Calculated properties

[r²SCAN] MgS in F-43m: total energy with respect to the P3m1 structure = 2.29 meV per atom
[HSE06] ZrSi2 (zirconium disilicide) in P6_422, #181: D(E) averaged from about 0.2 eV below to about 0.2 eV above EF = 0.312 states/eV per atom